{"formula": "MgCdZn₂O₄", "sg": "Pm", "case": "-1% biaxial strain parallel to (010)", "xc": "MACE-MPA-0 (machine-learned potential)", "total energy per atom referenced to zero strain [meV per atom]": 1.265, "mean in-plane stress (negative in compression) [GPa]": -1.493}
{"formula": "In3Al4P4Sb3", "sg": "R3m", "xc": "MACE-MPA-0 (machine-learned potential)", "incompressibility [GPa]": 61}
{"formula": "MnRuRhGa", "sg": "R3m", "xc": "SevenNet-l3i5 (machine-learned potential)", "incompressibility [GPa]": 226}
{"formula": "SrTaH₇", "sg": "P2₁/m", "xc": "DFT-PBEsol", "hole eff. mass (directional harmonic avg.) [mₑ]": 0.826}
{"formula": "C₉H₇P₃", "sg": "P1̄", "case": "-1% biaxial strain parallel to (001)", "xc": "rVV10", "hole eff. mass (directional harmonic avg.) [mₑ]": 1.787, "total energy per atom referenced to zero strain [meV per atom]": 0.166, "mean in-plane stress (negative in compression) [GPa]": -0.213}
{"formula": "CoNiAl₃", "sg": "Imm2", "case": "-1% biaxial strain parallel to (100)", "xc": "DFT-PBEsol", "cell volume per atom [A^3/atom]": 12.8}
{"formula": "Fe₂Ru₉Au", "sg": "P4/mmm", "xc": "PET-OMat-S (machine-learned potential)", "frequency of the lowest Γ-point optical mode (negative values denote imaginary frequencies) [1/cm]": 88.42}
{"formula": "Sr₆AsP₂At₃", "sg": "C2/m", "case": "uniaxial strain ∥ [100]: +2%", "xc": "DFT-r2SCAN", "computed E_g [eV]": 1.93}
{"formula": "Ti₂Ni₄ZnAl", "sg": "P3̄m1", "xc": "DFT-PBEsol", "elastic stiffness coefficient c33 [GPa]": 272.6, "elastic stiffness coefficient c44 [GPa]": 37.82, "Poisson's ratio (Voigt–Reuss–Hill average)": 0.356, "polycrystalline longitudinal elastic wave velocity v_l [km s⁻¹]": 5.962, "shear sound speed (polycrystalline) [km s⁻¹]": 2.820, "Debye temperature derived from elastic moduli [K]": 403.3}
{"formula": "InGa₂AlSb₄", "sg": "I4̄", "xc": "DFT-r2SCAN", "incompressibility [GPa]": 52}
{"formula": "InBiS₂", "sg": "R3̄m", "xc": "r²SCAN+D3(BJ)", "computed E_g [eV]": 0.00}
{"formula": "CsLiZnTe2", "sg": "I-4m2", "xc": "WC", "computed lowest direct band-gap energy E_dir [eV]": 1.544}
{"formula": "Mn₃FePt₄", "sg": "P4/mmm", "xc": "DFT-r2SCAN", "remark": "not the ground state", "shear sound speed (polycrystalline) [km s⁻¹]": 2.381, "Debye temperature derived from elastic moduli [K]": 323.5}
{"formula": "BeZnSnGeP₄", "sg": "Aem2", "xc": "PET-MAD-S 1.6 (machine-learned potential)", "incompressibility [GPa]": 74}
{"formula": "HgP₂", "sg": "P6₃/mmc", "case": "+2% biaxial strain parallel to (0001)", "xc": "rev-vdW-DF2", "remark": "doubtful: the gap is so narrow that the bands may be crossed or inverted", "computed lowest direct band-gap energy E_dir [eV]": 0.814}
{"formula": "Ba₂Cu₂CoO₂Se₂", "sg": "I4/mmm", "xc": "MS1", "remark": "doubtful: it includes the strain energy of another functional's geometry", "formation energy per atom [eV atom⁻¹]": -1.35}
{"formula": "Ga₇N₅P₂", "sg": "I4̄m2", "case": "uniaxial strain ∥ [001]: +2%", "xc": "DFT-r2SCAN", "lattice constant a [Å]": 3.374, "unit cell dimension c [Å]": 33.70, "ρ [g/cm3]": 5.368, "mean NN distance [Å]": 2.040, "d_min(P–first shell) [Å]": 2.268, "maximum first-shell P–neighbour separation r_max [Å]": 2.268}
{"formula": "TaPt6Sn", "sg": "P4/mmm", "xc": "vdW-DF", "cell volume per atom [A^3/atom]": 17.2}
{"formula": "ordered K₀.₂₅Cs₀.₇₅I", "sg": "Cmmm", "xc": "DFT-HSE06", "computed lowest direct band-gap energy E_dir [eV]": 4.790}
{"formula": "SrZrTeO6", "sg": "P312", "xc": "N12", "elastic stiffness coefficient c13 [GPa]": 49.40, "elastic stiffness coefficient c33 [GPa]": 93.75, "elastic stiffness coefficient c44 [GPa]": 36.65, "Poisson's ratio (Voigt–Reuss–Hill average)": 0.298, "polycrystalline longitudinal elastic wave velocity v_l [km s⁻¹]": 5.448, "shear sound speed (polycrystalline) [km s⁻¹]": 2.923}
{"formula": "Ag₂PbSnO₄", "sg": "P6̄m2", "case": "pressurized to 6 GPa", "xc": "DFT-PBEsol", "cell volume per atom [A^3/atom]": 15.6}
{"formula": "HfZrI₄Cl₂", "sg": "C2", "case": "-2% biaxial strain parallel to (001)", "xc": "optB88-vdW", "cell volume per atom [A^3/atom]": 32.1}
{"formula": "AuAg₄NiSn₂", "sg": "Amm2", "xc": "DFT-r2SCAN", "electronic density of states near the Fermi level (within about 0.2 eV) [states/eV per atom]": 0.371}
{"formula": "InBi₂", "sg": "P6/mmm", "xc": "optB88-vdW", "electronic density of states near the Fermi level (within about 0.2 eV) [states/eV per atom]": 0.526}
{"formula": "Lu₂OS₂", "sg": "P2₁/c", "xc": "SOGGA", "computed lowest direct band-gap energy E_dir [eV]": 2.676}
{"formula": "CsInBiH", "sg": "P3m1", "xc": "r²SCAN+rVV10", "cell volume per atom [A^3/atom]": 32.8}
{"formula": "Ca₃ZnO", "sg": "Pm3̄m", "case": "ε_biax = +2% in the (110) plane, all other strains zero", "xc": "MACE-MPA-0 (machine-learned potential)", "total energy per atom referenced to zero strain [meV per atom]": 6.203, "mean in-plane stress (negative in compression) [GPa]": 2.094}
{"formula": "FeCoPtNi", "sg": "P2/m", "xc": "vdW-DF-C09", "electronic density of states near the Fermi level (within about 0.2 eV) [states/eV per atom]": 0.881, "mean magnitude of the group velocity on the Fermi surface [10⁵ m/s]": 3.285, "spin polarization P close to the Fermi level [%]": -55.06, "largest atomic spin magnetic moment [μ_B]": 2.820}
{"formula": "YIrAgAl₅", "sg": "C2/m", "case": "uniaxial strain ∥ [010]: +2%", "xc": "r²SCAN+D3(BJ)", "electronic density of states near the Fermi level (within about 0.4 eV) [states/eV per atom]": 0.308, "total energy per atom referenced to zero strain [meV per atom]": 2.741, "uniaxial stress σ (positive in tension) [GPa]": 2.358}
{"formula": "1T-VTe2", "sg": "P-3m1", "case": "-0.5% uniaxial strain along [0001]", "xc": "PBEsol+DMFT", "largest screened d-shell local moment in the paramagnetic phase [μ_B]": 0.939, "maximum short-time (τ = 0) d-shell moment [μ_B]": 2.120, "quasiparticle mass enhancement": 1.914}
{"formula": "WMoIr₂Co₄", "sg": "Amm2", "case": "-1% biaxial strain parallel to (001)", "xc": "DFT-PBEsol", "cell volume per atom [A^3/atom]": 12.2}
{"formula": "Sr4AgCu3", "sg": "Pmm2", "xc": "MACE-MPA-0 (machine-learned potential)", "cell volume per atom [A^3/atom]": 29.8}